Q: What does r2SCAN give for Ni_{Pt} in Ru2PtGa4 (I4/mmm, No. 139) (1 in 4)?
A: The average DOS within approximately ±0.4 eV of the Fermi level is 0.358 states/eV per atom.

Q: What does HSE06+D3(BJ) give for ZrNbSn2Se8 (Pm, No. 6)?
A: The average DOS within approximately ±0.4 eV of the Fermi level is 0.166 states/eV per atom.

Q: What does r2SCAN give for Ga_{In} in Ba4ZnIn2 (I4/mmm, No. 139) (1 in 8)?
A: The average DOS within approximately ±0.4 eV of the Fermi level is 0.882 states/eV per atom.

Task: estimate the PBEsol result for La2YO3 (P-3m1, No. 164).
Answer: average DOS within approximately ±0.4 eV of the Fermi level 0.414 states/eV per atom

Task: estimate the mBEEF result for Hg_{In} (site 1 of 2) in PtPd12In3 (P4/mmm, No. 123) (1 in 6).
Answer: average DOS within approximately ±0.4 eV of the Fermi level 0.910 states/eV per atom

Task: estimate the r2SCAN+SOC result for Mg4IrRhSn2 (P-6m2, No. 187).
Answer: average DOS within approximately ±0.4 eV of the Fermi level 0.381 states/eV per atom

Task: estimate the EV93 result for La2Cu2Ga (C2/m).
Answer: average DOS within approximately ±0.4 eV of the Fermi level 0.881 states/eV per atom

Task: estimate the r2SCAN+D3(BJ) result for Ca2Cu4Si3P (P4mm, No. 99).
Answer: average DOS within approximately ±0.4 eV of the Fermi level 0.241 states/eV per atom

Q: What does r2SCAN+rVV10 give for Os_{Fe} in MnFeGe (Pmmn, No. 59) (1 in 8)?
A: The average DOS within approximately ±0.4 eV of the Fermi level is 0.499 states/eV per atom, the DOS spin polarization near EF is -32.77 %, the total magnetic moment per cell is 43.82 Bohr magnetons and the highest spin magnetic moment among all atomic sites is 3.543 Bohr magnetons.

Q: What does r2SCAN give for Co_{Mo}^{×} (14-fold site) in Mo4Co3 (Cmmm, No. 65) (28-atom cell)?
A: The average DOS within approximately ±0.4 eV of the Fermi level is 1.004 states/eV per atom, the DOS spin polarization near EF is -17.03 %, the total magnetic moment per cell is 21.62 Bohr magnetons and the highest spin magnetic moment among all atomic sites is 1.778 Bohr magnetons.

Task: estimate the SG4 result for a neutral Al-on-Pd antisite (next to 4 Pd and 8 Pt) in Pt4Pd3Al (I4/mmm) (32-atom cell).
Answer: average DOS within approximately ±0.4 eV of the Fermi level 0.855 states/eV per atom

Task: estimate the N12 result for Te_{Se} (site 1 of 2) in Pd3AgSe6 (R3, No. 146) (1 in 24) (remark: doubtful).
Answer: average DOS within approximately ±0.4 eV of the Fermi level 0.497 states/eV per atom

Task: estimate the PBEsol result for Fe_{Ni} (10-fold site) in LaZrNi4Ga2 (P-6m2, No. 187) (6.25% Fe).
Answer: average DOS within approximately ±0.4 eV of the Fermi level 0.699 states/eV per atom

Q: What does r2SCAN give for Mo_{Co}^{×} (site 1 of 6) in NbWMo2Co12 (Imm2, No. 44) (32-atom cell)?
A: The average DOS within approximately ±0.4 eV of the Fermi level is 0.690 states/eV per atom, the DOS spin polarization near EF is -12.76 %, the total magnetic moment per cell is 12.86 Bohr magnetons and the highest spin magnetic moment among all atomic sites is 1.021 Bohr magnetons.

Q: What does rVV10 give for N substituting for S (site 2 of 2) in Pt3S2Se2Te2 (P3m1) (1 in 8)?
A: The average DOS within approximately ±0.4 eV of the Fermi level is 0.334 states/eV per atom.

Task: estimate the r2SCAN+rVV10 result for Ca_{i}^{×} in Ca3Mg4La (P4/mmm, No. 123) (32-atom cell).
Answer: average DOS within approximately ±0.4 eV of the Fermi level 0.792 states/eV per atom

Task: estimate the rev-vdW-DF2 result for Ir_{Sn}^{×} (4-fold site) in Sr2Ir4ZnSn3 (P-4m2, No. 115) (30-atom cell).
Answer: average DOS within approximately ±0.4 eV of the Fermi level 0.494 states/eV per atom

Task: estimate the r2SCAN+D3(BJ) result for Ir3Rh2Cu2 (Imm2, No. 44).
Answer: average DOS within approximately ±0.4 eV of the Fermi level 1.016 states/eV per atom

Task: estimate the r2SCAN result for Sn_{i}^{×} in Zr6AuSn2 (P31m, No. 157) (27-atom cell).
Answer: average DOS within approximately ±0.4 eV of the Fermi level 0.707 states/eV per atom

Q: What does r2SCAN give for Ge_{Al} in YIrAl4Si2 (P4/mmm, No. 123) (1 in 16)?
A: The average DOS within approximately ±0.4 eV of the Fermi level is 0.269 states/eV per atom.

Task: estimate the PBEsol result for Co substituting for Ge (8-fold site) in Ca5Ge3O (Fmmm) (1 in 12).
Answer: average DOS within approximately ±0.4 eV of the Fermi level 0.578 states/eV per atom, DOS spin polarization near EF -15.63 %, total magnetic moment per cell 1.831 Bohr magnetons and highest spin magnetic moment among all atomic sites 1.677 Bohr magnetons

Task: estimate the HSE06 result for Ni_{As}^{×} in SrNi4SbAs2 (P4/mmm, No. 123) (32-atom cell).
Answer: average DOS within approximately ±0.4 eV of the Fermi level 0.530 states/eV per atom

Task: estimate the r2SCAN+SOC result for Ba2Pd4InSn3 (P-4m2).
Answer: average DOS within approximately ±0.4 eV of the Fermi level 0.569 states/eV per atom

Task: estimate the PBEsol result for Ta2MoN3 (P-62m, No. 189).
Answer: average DOS within approximately ±0.4 eV of the Fermi level 0.551 states/eV per atom